Calculated properties

Within HSE06-D3(BJ)//r2SCAN+rVV10, the reaction [C2H5O]* + Hf(NMe2)4 → NMe2* + [C2H5O]Hf(NMe2)3 (Hf(NMe2)4 = tetrakis(dimethylamido)hafnium) at a full inhibitor layer of ethanol (bound by EtOH + OH* → C2H5O* + H2O; 4.1 per nm²), less one molecule per cell, on a-TiO2 with an OH site density of 4.1 sites/nm² (slab cell with a surface area of 1.46 nm²) (remark: not checked against measurements; in the adsorbed product the ligand only bridges to the surface; one patch of a glass that a learned potential made) is found to have a reaction energy (from the separated reactants to the adsorbed products) of -1.57 eV. Pt5HgP (space group P4/mmm) (r2SCAN-relaxed structure) was studied in r2SCAN with spin–orbit coupling + Boltzmann transport with a constant mean free path (remark: the same calculation in r2SCAN missed its lab check; a component's sign depends on the scattering that is assumed), where its ordinary weak-field Hall coefficient at 295 K (negative if electron-like) (field along a) equals 5.25 ×10⁻¹⁰ m³/C, its ordinary weak-field Hall coefficient at 295 K (negative if electron-like) (field along c) equals 2.73 ×10⁻¹⁰ m³/C and its ordinary weak-field Hall coefficient at 295 K (negative if electron-like) (averaged over directions) equals 4.41 ×10⁻¹⁰ m³/C. CH2N(ads) → HCN(ads) + H(ads) on C54-TiSi2(131) (Si/Ti termination, a < b < c) was studied in r2SCAN+rVV10//rev-vdW-DF2 (remark: the same calculation in rev-vdW-DF2 missed its lab check), where its activation barrier from the adsorbed reactant equals 1.28 eV. substitutional hydrogen on an oxygen site, H_O, in amorphous indium gallium zinc oxide (In:Ga:Zn = 4:1:1) (charge state +1, H bonded to two In atoms (1.95 and 1.96 Å), closest O 2.60 Å away from H) was studied in DFT-r2SCAN (remark: a learned potential made the glass; this method's wavenumbers just missed their lab check), where its highest harmonic wavenumber of H equals 1224 cm-1 and its Bader charge of H equals -0.47 e. pristine (110) surface of CsCl-type ScAl (128 Å² surface supercell) was studied in PBEsol + Boltzmann transport (remark: the same calculation in r2SCAN missed its lab check on pure metals; the bare face reconstructs in this cell), where its diffuseness 1 - p of electron scattering (share of drift momentum lost, 0 if specular) equals 0.045, its added resistivity times thickness per surface of a thick film (averaged over current directions) equals 1.72 μΩ cm nm, its added resistivity times thickness per surface of a thick film (current along [001]) equals 0.56 μΩ cm nm, its added resistivity times thickness per surface of a thick film (current along [1-10]) equals 2.82 μΩ cm nm, its diffuseness 1 - p of electron scattering (share of drift momentum lost, 0 if specular) (before relaxation) equals 0.025 and its added resistivity times thickness per surface of a thick film (if it were fully diffuse) equals 37.96 μΩ cm nm. A Si atom (bonded to 4 Cl) of intact adsorbed SiCl4 on clean Mo(110) (at a coverage of 0.89/nm²) was studied in PBEsol ΔSCF on r2SCAN+rVV10 geometries (remark: its lab check passed, but had no case like this; at best metastable, as a reacted form is lower), where its core-level Si 2p3/2 binding energy (from the Fermi level, calibrated to one measured line) equals 102.98 eV. Within DFT-r2SCAN, an O atom (bonded to 1 Ga and 3 Zn; 2.89 Å from the defect) at an O vacancy holding one H (charge -1; as H on metal; the missing O was bonded to 1 In, 1 Ga and 1 Zn; nearest metals Zn at 1.8 Å, In at 2.4 Å, Ga at 2.8 Å, In at 2.9 Å and Zn at 3.0 Å) in amorphous InGaZnO4 of low density (5.53 g/cm³) (remark: such values missed their lab check; a learned potential made the glass; metals trap two of the electrons, and in HSE06 such forms are almost never as stable as charge +1; includes a lasting rearrangement of the glass; the sign means little, as η is near 1) is found to have a quadrupole coupling C_Q of ¹⁷O of -1.93 MHz and a field-gradient asymmetry η of 0.97. the Ar–Zn pair (neutral atoms, isolated) (lowest electronic state found, relative to the separated-atom limit) was studied in scalar-relativistic LDA (remark: not checked against measurements), where its interaction energy (3 Å apart) equals 0.001 eV, its interaction energy (3.25 Å apart) equals -0.034 eV and its interaction energy (3.5 Å apart) equals -0.041 eV. C2H6* → 2 CH3* on Ru(0001) was studied in RPBE//rev-vdW-DF2 (remark: the reactant is unbound in this method, so this means little), where its activation barrier from the adsorbed reactant equals 2.46 eV. gaseous ZrCp (name: (cyclopentadienyl)zirconium) was studied in B2GP-PLYP-D3(BJ)//ωB97X-D3(BJ) (remark: the doublet is spin-contaminated, so the true gap may differ much; a ground state's spin is unsure), where its electronic energy of the doublet relative to the quartet equals 0.08 eV. Within HSE06 on r2SCAN geometries, an O atom (neighbours Ga at 1.84 Å (which has 4 O), Ga at 1.89 Å (3 O), Ga at 1.91 Å (5 O); 3.19 Å from the defect) at an O vacancy (charge +1; the missing O was bonded to 1 Ga and 2 Zn; nearest metals Ga at 1.9 Å, Zn at 2.3 Å, Zn at 2.5 Å, Ga at 3.3 Å and Ga at 3.5 Å) in amorphous Ga-Zn mixed oxide with a molar Ga-to-Zn ratio of 5:1 (remark: not checked against measurements; a learned potential made the glass; this form is never the stable one in HSE06) is found to have an isotropic ¹⁷O hyperfine coupling of -61.3 MHz, a principal ¹⁷O hyperfine value (smallest in size) of -52.3 MHz, a principal ¹⁷O hyperfine value (middle in size) of -52.8 MHz and a principal ¹⁷O hyperfine value (largest in size) of -78.8 MHz. gaseous SiI(NMe2)2 (name: bis(dimethylamido)iodosilicon) was studied in B2GP-PLYP-D3(BJ)//ωB97X-D3(BJ) (remark: not checked against measurements), where its vertical ionization energy equals 6.87 eV, its adiabatic ionization energy equals 5.68 eV, its vertical electron affinity equals 0.87 eV, its adiabatic electron affinity equals 1.90 eV and its anion vertical detachment energy equals 2.74 eV. Within PBE0-D3(BJ) on r2SCAN+rVV10 geometries, the reaction Si-O + NH3 → Si-NH2 + H-O of one molecule with one Si-O bond in amorphous Si40O70 (SiOₓ, x = 1.75) (for one representative 1.61 Å Si–O bond, attacked Si coordinated by 4 O, leaving O by 2 Si, Si–O–Si angle 142°) (remark: barely checked against measurements; the glass is a bond-switching model; other bonds change too; probably about 0.2 eV too low, to judge by coupled cluster on molecules; includes the molecule's move from another atom, where it may react more easily) is found to have an activation barrier (from the molecule's lowest state beside the bond) of 2.13 eV. Ag in an interstitial position (Ag(i)) in monoclinic HfO2 (space group P21/c) (M_tot = 0 μ_B at q = +1, M_tot = 1 μ_B at q = 0) was studied in DD-r2SCAN (remark: one charge is never the lowest (negative U); from an extrapolated curve; such values missed their lab check), where its relaxation energy (charge 0, from the geometry of charge +1) equals 0.96 eV and its Huang Rhys factor (charge 0, from the geometry of charge +1) equals 26. Within harmonic transition-state theory on rev-vdW-DF2, the reaction Ta(NH3)Br2* → TaBr2* + NH3* on N-terminated ε-TaN(10-11) (remark: this method missed its lab check on barriers) is found to have a log10 of the forward rate constant in s⁻¹ (200 °C) of 6.0, a log10 of the forward rate constant in s⁻¹ (300 °C) of 7.0, a log10 of the forward rate constant in s⁻¹ (400 °C) of 7.8 and a log10 of the backward rate constant in s⁻¹ (300 °C, per site at unit coverages) of 4.5. N on O's site next to Ti on Ga's site in beta-Ga2O3 (space group C2/m) (in its lowest form at each charge) was studied in DFT-HSE06 (remark: the pair may not be bound; not checked against measurements), where its relaxation volume (charge +1, Fermi level at the valence band top) equals 3.4 Å³ and its relaxation volume (charge +1, Fermi level at the conduction band bottom) equals 10.8 Å³. the CsCl-type NiAl(110) / 4 atomic planes of bcc Mo(110) / CsCl-type NiAl(110) junction (listed from the bottom up, matched at 4:6:4 surface cells, strained by up to 2.5%, each crystal's close-packed rows turned from the last one's by 16° then 16°) was studied in RPBE (remark: the same calculation in r2SCAN missed its lab check; an idealized interface), where its work of adhesion (between the Mo and the upper NiAl) equals 3.15 J/m². electron ionization of gaseous BCl(NH2) with neutral loss of BCl to leave NH2⁺ and 2 free electrons was studied in PBE0-D3(BJ)//ωB97X-D3(BJ) (remark: not checked against measurements), where its thermochemical threshold energy at 0 K equals 15.41 eV. A Mo-for-Al substitution (Mo(Al)) in corundum (Al2O3) (1×10²⁰ cm⁻³ of defects in the +3 charge state, neglecting phonon-carrier scattering) was studied in r2SCAN + T-matrix and Boltzmann transport (remark: this method missed its lab check on dopants that give free carriers; the defect's scattering is probably a little low), where its mean phonon-defect scattering rate from the force-constant change alone (2 THz) equals 1.5 ns⁻¹, its mean phonon-defect scattering rate from the force-constant change alone (3 THz) equals 8.9 ns⁻¹, its mean phonon-defect scattering rate from the force-constant change alone (4 THz) equals 38 ns⁻¹, its mean phonon-defect scattering rate from the force-constant change alone (6 THz) equals 240 ns⁻¹, its mean phonon-defect scattering rate from the force-constant change alone (8 THz) equals 220 ns⁻¹ and its mean phonon-defect scattering rate from the force-constant change alone (12 THz) equals 190 ns⁻¹. Within ωB97M-V//ωB97X-D3(BJ), the gas-phase electron-impact ion-pair formation N2F4 + e⁻ → NF2⁺ + NF2⁻ + e⁻ (parent molecule: tetrafluorohydrazine) (remark: not checked against measurements) is found to have a thermochemical threshold energy at 0 K of 11.26 eV. Within rev-vdW-DF2, a 5-atom Cu cluster on bare Si0.5Ge0.5(100), with buckled dimers (p(2×2)) (minimum-energy configuration found, non-reacted with the surface) (remark: the same calculation in r2SCAN+rVV10 missed its lab check; an atom lies within the surface; rests on an intact structure that is metastable against reacting with the surface) is found to have a binding energy per atom against isolated adatoms (positive if bound) of 0.55 eV, an energy to detach one atom as an isolated adatom of 0.49 eV, an energy per atom relative to the bulk metal of 0.58 eV, a binding energy per atom against free atoms (positive if bound) of 3.02 eV and an energy to split into adsorbed clusters of 3 and 2 atoms of 0.48 eV. the reaction Ti(CH3NCH2)* → Ti* + CH3NCH2* on Al-terminated Al3Ti(110) was studied in harmonic transition-state theory on optB88-vdW//rev-vdW-DF2 (remark: the same calculation in rev-vdW-DF2 missed its lab check on barriers), where its log10 of the forward rate constant in s⁻¹ (200 °C) equals -1.8, its log10 of the forward rate constant in s⁻¹ (300 °C) equals 0.7, its log10 of the forward rate constant in s⁻¹ (400 °C) equals 2.5 and its log10 of the backward rate constant in s⁻¹ (300 °C, per site at unit coverages) equals 11.0. Within ωB97M-V//ωB97X-D3(BJ), loss of OH⁺ from gaseous AlF(OH)2⁺ to leave neutral AlF(OH) (remark: not checked against measurements) is found to have a dissociation energy at 0 K of 7.09 eV. Within transition-state theory on HSE06-D3(BJ)//r2SCAN+rVV10, the reaction OH* + aniline → NHPh* + H2O on hydroxylated w-ZnO(0001) with 5.6 bridging OH nm⁻² (1.08 nm² surface unit cell, gas-phase pressure of 10 Pa) (remark: not checked against measurements; the polar slab has an unscreened field) is found to have a Arrhenius activation energy of desorption of the gaseous product (250 °C) of 0.91 eV and a log10 of the rate constant of desorption of the gaseous product in s⁻¹ (250 °C) of 7.7. Within transition-state theory on rev-vdW-DF2//r2SCAN+rVV10, (benzene)(1,3-cyclohexadiene)ruthenium adsorbed on clean Co(0001) (0.84 nm² surface unit cell, gas-phase pressure of 10 Pa) (remark: this method missed its lab check on desorption; crowded by its periodic images; the adsorbed molecule has a nearly broken bond) is found to have a log10 of the equilibrium fractional coverage by the intact molecule, ignoring reactions (250 °C) of 0.0. A C atom (bonded to H, 2 C and Mg; one of 5 alike) of intact adsorbed MgCp2 on pristine NiAl(110) (at a coverage of 1.08/nm²) was studied in PBEsol ΔSCF on r2SCAN+rVV10 geometries (remark: its lab check passed, but had no case like this; partly dissociated, with a bond stretched by over 18%), where its core-level C 1s binding energy (from the Fermi level, calibrated to one measured line) equals 284.28 eV. [Co(H2O)6]²⁺ + CH3O3S⁻ = [Co(CH3O3S)(H2O)5]⁺ + H2O (aqueous) (ligand, in any protonation state: methanesulfonate) was studied in LC-ωPBE-D3(BJ)/SMD//B3LYP-D4 with no outer waters (remark: the same calculation in ωB97M-V/SMD missed its lab check; the method's mean absolute error on like measurements is 8.8 log units), where its log10 of the binding constant at 25 °C equals 2.4. Within DFT-r2SCAN, a C-for-Pb substitution (C(Pb)) in tetragonal perovskite PbTiO3 is found to have a distance from the C atom to its nearest neighbour, O (charge +2) of 1.28 Å, a displacement of the C atom from the lattice site (charge +2) of 1.55 Å, a distance from the C atom to its nearest neighbour, O (charge 0) of 1.36 Å, a displacement of the C atom from the lattice site (charge 0) of 1.05 Å, a distance from the C atom to its nearest neighbour, O (charge -2) of 1.26 Å and a displacement of the C atom from the lattice site (charge -2) of 2.43 Å. the aqueous conversion of [Y(HO2)2(H2O)5]⁺ (distorted tricapped trigonal prismatic, singlet, ligand bound by 2 O and 2 OH, protonated at coordinated O ×2) to [Y(HO2)2(H2O)6]⁺ (capped square antiprismatic, singlet, ligand bound by 2 O and 1 OH, protonated at O and coordinated O) (balanced by liquid water; ligand, in any protonation state: peroxide) was studied in r2SCAN-D4/SMD//B3LYP-D4 with no outer waters (remark: not checked against measurements), where its standard Gibbs energy change at 25 °C equals 12.6 kJ/mol. The F-F pair (F(i)–F(i)) in GaN (charge -1, spin 1/2, about Cs symmetry, nucleus: N with 4 Ga at 1.92 to 1.97 Å, 2.69 Å from the atom with the most spin, mean of 2 alike) was studied in r2SCAN on HSE06 geometries, where its quadrupole coupling eQVzz/h of ¹⁴N equals -0.57 MHz and its net spin on the atom (in its Voronoi cell) equals 0.051 electrons. the reaction Cu(hfac)2* → Cu(CF3C(O)CC(CF3)O)(hfac)* + H* on Al-terminated θ-CuAl2(001) precovered with 3.8 CH3 per nm² (1.83 nm² cell, hfac: hexafluoroacetylacetonate) was studied in harmonic transition-state theory on r2SCAN+rVV10//rev-vdW-DF2 (remark: the same calculation in rev-vdW-DF2 missed its lab check on clean surfaces' barriers; the surface itself rearranges; it may split as it lands; the search may have missed a lower arrangement of the layer; may be too fast, as any rise to the separated fragments isn't counted), where its log10 of the forward rate constant in s⁻¹ (200 °C) equals -13.2, its log10 of the forward rate constant in s⁻¹ (300 °C) equals -8.6 and its log10 of the forward rate constant in s⁻¹ (400 °C) equals -5.3. atomic phosphorus (one atom) on a pristine freestanding monolayer h-BN nanosheet (at the maximum of the minimum-energy path through the sheet) was studied in r2SCAN+rVV10 (remark: bonds of the sheet break open; the guest pulls one of the sheet's atoms from its place), where its harmonic wavenumber of the guest with the sheet held still (highest mode) equals 666 cm-1, its harmonic wavenumber of the guest with the sheet held still (2nd highest mode) equals 646 cm-1 and its harmonic wavenumber of the guest with the sheet held still (3rd highest mode) equals 305 cm-1.